{"compound": "amorphous indium zinc oxide with an atomic In:Zn ratio of 1:1", "system": "Zn atom (neighbours O at 1.96, 1.97 and 2.14 Å; H at 1.63 Å; nearest metal Zn at 2.90 Å; 1.63 Å from the defect) at interstitial H (charge -1; as H on metal; nearest metals Zn at 1.6 Å, Zn at 1.8 Å, In at 2.6 Å, In at 2.8 Å and Zn at 3.2 Å)", "method": "LAK on r²SCAN geometries", "remark": "such values missed their lab check; a learned potential made the glass; usually not the lowest form at this charge; includes a lasting rearrangement of the glass", "⁶⁷Zn quadrupole coupling C_Q (eQV_zz/h) [MHz]": 23.1, "quadrupole asymmetry parameter η": 0.29}
{"compound": "amorphous InGaZnO₄", "system": "O atom (bonded to 1 Ga and 2 Zn; to 1 In, 1 Ga and 2 Zn without the defect; 3.16 Å from the defect) at interstitial H (charge +1; as a hydroxyl; nearest metals Zn at 2.3 Å, Ga at 2.5 Å, Zn at 2.6 Å, Ga at 2.7 Å and Zn at 3.4 Å)", "method": "DFT (r2SCAN)", "remark": "not checked against measurements; a learned potential made the glass; without the cell's charged background, about 0.2 eV higher per unit of positive charge; with the core hole its sign may differ", "initial-state ΔBE(O 1s) vs. the O mean in the defect-free film [eV]": 0.07, "ΔE_B(O 1s, initial state) with respect to the same site in the defect-free cell [eV]": 0.01}
{"compound": "metathesis reaction Rh(CH₂CHCH₂)₃ + Si₂H₆ → RhH(CH₂CHCH₂)₂ + CH₂CHCH₂SiH₂SiH₃ in the gas phase", "method": "PBE0-D3(BJ)//ωB97X-D3(BJ)", "remark": "not checked against measurements; part of the path wasn't followed, so the barrier may be higher", "ΔH‡ (298 K, singlet path, vs. separated reactants) [kJ/mol]": 90.3}
{"compound": "the reaction NH2* → NH* + H* on Mo(321)", "method": "rev-vdW-DF2", "remark": "not checked against measurements", "reaction energy with each species adsorbed separately [eV]": -0.40}
{"compound": "an O vacancy holding one H in amorphous In-Ga-Zn oxide (In:Ga:Zn = 2:1:2)", "system": "mean over sites", "method": "DFT (r2SCAN)", "remark": "a learned potential made the glass; not checked against measurements", "minimum one-step diffusion barrier for H hopping between metal neighbors in the +1 charge state [eV]": 1.72}
{"compound": "clean ruthenium (0001) surface", "system": "reaction [C6H17N2Si]* + Hf(NMe2)4 → NMe2* + [C6H17N2Si]Hf(NMe2)3* (Hf(NMe2)4 = tetrakis(dimethylamido)hafnium) at a full inhibitor layer of bis(dimethylamino)dimethylsilane (bound by SiMe2(NMe2)2 → SiC6H17N2* + ½ H2; 1.9 per nm²), at a gas pressure of 10 Pa, in a 1.57 nm² simulation cell", "method": "transition-state theory on rev-vdW-DF2//r²SCAN+rVV10", "remark": "not checked against measurements; from a constrained structure, not a true saddle; the final products' energy is unknown; with estimated vibrations", "log10 of net reaction events per site per second at 150 °C, disregarding competing reactions": -30.5, "log10 of net reaction events per site per second at 250 °C, disregarding competing reactions": -26.0, "log10 of net reaction events per site per second at 350 °C, disregarding competing reactions": -22.9}
{"compound": "amorphous indium gallium oxide with an atomic In:Ga ratio of 3:1", "system": "O atom (neighbours Ga at 1.83 Å (which has 4 O), In at 2.12 Å (5 O), In at 2.14 Å (6 O); 3.62 Å from the defect) at an O vacancy (charge 0; the missing O was bonded to 2 In and 1 Ga; nearest metals Ga at 1.6 Å, In at 2.0 Å, In at 2.6 Å, In at 2.9 Å and In at 3.7 Å), spectral broadening 1 eV, measured ZnO peak used as the energy calibration standard", "method": "r²SCAN with a full core hole", "remark": "such values missed their lab check; a learned potential made the glass", "photon energy at which the O K-edge absorption cross section first reaches 0.25 Mb [eV]": 531.93, "O K-edge XAS centroid (528–548 eV) [eV]": 538.32, "O K-edge XANES peak energy (peak 1 of 2) [eV]": 534.0, "O K-edge absorption peak energy (2nd of 2 peaks) [eV]": 536.6}
{"compound": "bare Cu(111) versus methylated amorphous SiO2 (a model of SiOCH), with 2.8 Si-CH3 and 1.4 OH per nm²", "system": "initial uptake of dicarbonyl(cyclopentadienyl)(ethyl)ruthenium after the inhibitor bis(dimethylamino)dimethylsilane (100 Pa; a full layer wherever it stays), precursor at 10 Pa", "method": "transition-state theory on r²SCAN+rVV10 (no better than guessing on published processes)", "remark": "this method missed its lab check on sticking probabilities; first steps on ideal surfaces, not a film's selectivity; one patch of a glass that a learned potential made; the limits are for a further step that takes 1 s or no time; the slab may have a lower form; this approach missed its lab check on selectivity; uptake on Cu(111) may be too low", "minimum log10 ratio of the uptake rate on Cu(111) to that on SiOCH at 150 °C": 17.2, "minimum log10 ratio of the uptake rate on Cu(111) to that on SiOCH at 250 °C": 10.8, "minimum log10 ratio of the uptake rate on Cu(111) to that on SiOCH at 350 °C": 8.4, "upper bound on log10 of the uptake-rate ratio, Cu(111) to SiOCH, at 150 °C": 21.8, "upper bound on log10 of the uptake-rate ratio, Cu(111) to SiOCH, at 250 °C": 17.7, "upper bound on log10 of the uptake-rate ratio, Cu(111) to SiOCH, at 350 °C": 14.7}
{"compound": "intermediate of the gas-phase silylation Ir(CH2CHCHCH2)Cp + SiH4 → Ir(CH2CHCHCH2)(SiH3) + CpH", "system": "singlet, containing the reactant's Ir–C bond and the product's Ir–Si bond but no other reacting bond", "method": "ωB97X-D3(BJ)", "distance between the H and C atoms that become bonded in the reaction [Å]": 2.90, "Mayer bond order of the new H–C bond made by the reaction": 0.00}
{"compound": "polar orthorhombic (Pca21) ZrO2 with Ce on 3.12% of the cation sites", "system": "stress-free, one quasi-random Zr31CeO64 cell, single domain, axis 1 the long one and 3 along the polarization as counted from fluorite", "method": "DFT (r2SCAN)", "remark": "not checked against measurements", "piezo coefficient d33 [pm/V]": -2.1, "piezo coefficient d31 [pm/V]": -3.8, "piezo coefficient d32 [pm/V]": -3.0, "piezo coefficient d15 [pm/V]": -3.5, "piezo coefficient d24 [pm/V]": 8.7, "d33,f (clamped film, along c) [pm/V]": -4.09}
{"compound": "bare Cu(111) substrate", "system": "ordered monolayer of the thiol C2H6S (R-SH → RS* + ½ H2, R = ethyl), 1-molecule cell, 4.55 molecules/nm²", "method": "BEEF-vdW on rev-vdW-DF2 geometries", "remark": "not checked against measurements; without the metal adatoms that real thiolates bind", "energy of reaction per attached molecule starting from the unfunctionalised substrate and the gas (negative if downhill) [eV]": -0.82}
{"compound": "substitutional fluorine impurity (F_O) in an amorphous oxide of In and Zn in the atomic ratio 1:5", "system": "O site originally coordinated by four Zn atoms at 1.96, 1.99, 2.01 and 2.09 Å", "method": "HISS", "remark": "a learned potential made the glass; not checked against measurements; one site in one model; includes a lasting rearrangement of the glass", "(−1/+1) charge transition level below the CBM [eV]": -0.69}